Compound  Space group  System  Theory  Remark  Surface energy [J/m²]
LaBr2  P-3m1  (10-13) surface  r2SCAN+D4  perhaps lowered by a distortion  0.2